Q: What does evGW0@r2SCAN give for stibnite-type Bi2S3?
A: The calculated smallest direct gap is 1.960 eV.
In the lab, Bi2S3 (Pnma) shows a smallest direct gap of 1.7 eV (electrodeposited film).

Q: What does evGW0@r2SCAN give for MgCd2ZnO4 (Imma)?
A: The calculated smallest direct gap is 1.896 eV.

Q: What does DFT (r2SCAN) give for Na3AuO (Pm-3m) (ε_biax = +3% in the (001) plane, all other strains zero)?
A: The calculated smallest direct gap is 1.328 eV.

Task: estimate the hybrid DFT (HSE06) result for PbTa2O6 (P4/mmm) (uniaxially strained by +2.25% along [001], zero transverse strain).
Answer: calculated smallest direct gap 3.695 eV

Task: estimate the HISS+SOC result for In3AlAs2Sb2 (P3m1) (4 GPa).
Answer: calculated smallest direct gap 0.376 eV

Task: estimate the hybrid DFT (HSE06) result for Ag2WS4 (I-42m).
Answer: calculated smallest direct gap 2.458 eV

Q: What does AM05 give for AlSiCN (P3m1) (under uniaxial strain of -1.6% in the [11-20] direction)?
A: The calculated smallest direct gap is 4.105 eV.

Q: What does DD-r2SCANH+SOC give for Mg3HgS4 (P-43m) (+1% biaxial strain in the (110) plane)?
A: The calculated smallest direct gap is 3.576 eV.

Task: estimate the RS-DDH result for orthorhombic BaTiO3.
Answer: calculated smallest direct gap 4.445 eV
When BaTiO3 (P4mm) is measured, the smallest direct gap is 3.05 eV (298 K, optical absorption).

Task: estimate the hybrid DFT (HSE06) result for In2S3 (I4_1md).
Answer: calculated smallest direct gap 2.916 eV
Experiment gives In2S3 (β, tetragonal, spinel type, I41/amd) a smallest direct gap of 2.03 eV.

Task: estimate the HISS result for Ga2AlB2P5 (R3m).
Answer: calculated smallest direct gap 2.046 eV and hole mass (harmonic mean over directions) 0.325 m_e

Q: What does DFT (PBEsol) give for ScAlN2 (P3m1) (+2% equibiaxial strain in (11-20))?
A: The calculated smallest direct gap is 3.150 eV.

Task: estimate the hybrid DFT (HSE06) result for K2AlH5 (P4/mmm).
Answer: calculated smallest direct gap 3.726 eV

Task: estimate the HSE06+D3(BJ) result for ScGeTe3 (P-31m).
Answer: calculated smallest direct gap 1.220 eV

Task: estimate the AM05 result for Zr2N2O (C2/m).
Answer: calculated smallest direct gap 1.821 eV

Task: estimate the DFT (r2SCAN) result for Mg2HgZn3Se6 (P3m1).
Answer: calculated smallest direct gap 0.950 eV

Task: estimate the hybrid DFT (HSE06) result for AlBAs2 (P-4m2) (-1% equibiaxial strain in (001)).
Answer: calculated smallest direct gap 1.481 eV

Task: estimate the DD-RSH-CAM result for AuBr3 (P-1) (at 1.5 GPa).
Answer: calculated smallest direct gap 1.936 eV

Task: estimate the HSEsol result for CaZrN2 (R-3m) (ε_biax = +1% in the (0001) plane, all other strains zero).
Answer: calculated smallest direct gap 2.109 eV

Q: What does DFT (LDA) give for CsKCaBrI3 (Imm2)?
A: The calculated smallest direct gap is 3.761 eV.

Q: What does DFT (r2SCAN) give for AlZn2SbSO5 (P1)?
A: The calculated smallest direct gap is 1.631 eV.

Task: estimate the DFT (r2SCAN) result for CsK2Cu3As2 (R-3m).
Answer: calculated smallest direct gap 1.315 eV

Q: What does rVV10 give for Ga4Se3S (Cm)?
A: The calculated smallest direct gap is 0.527 eV.

Task: estimate the LAK result for InAlSb2 (P-4m2).
Answer: calculated smallest direct gap 0.779 eV

Task: estimate the HISS result for Ga3AlPSb3 (Amm2) (cell parameters taken from Ga3AlPAs3).
Answer: calculated smallest direct gap 0.887 eV

Q: What does DFT (r2SCAN) give for MgZnSe2 (P3m1)?
A: The calculated smallest direct gap is 2.245 eV.

Q: What does DFT (r2SCAN) give for In2SnTeO8 (Cmmm) (at 4 GPa)?
A: The calculated smallest direct gap is 1.548 eV.

Q: What does DFT (r2SCAN) give for BaSnF6 (R-3m) (+2% uniaxial strain along [11-20], other dimensions held)?
A: The calculated smallest direct gap is 6.088 eV.

Task: estimate the DFT (PBEsol) result for AlInWO6 (P312).
Answer: calculated smallest direct gap 2.532 eV

Task: estimate the DFT (PBEsol) result for NaYSeTe (I2_12_12_1) (remark: doubtful: it relaxed to a cell whose proportions differ from the given one's by over 8%).
Answer: calculated smallest direct gap 2.010 eV

Task: estimate the v2-sregTM result for Na2TaBiO6 (R3) (at 8 GPa).
Answer: calculated smallest direct gap 2.398 eV

Q: What does hybrid DFT (HSE06) give for LaS2 (C2/m)?
A: The calculated smallest direct gap is 3.428 eV.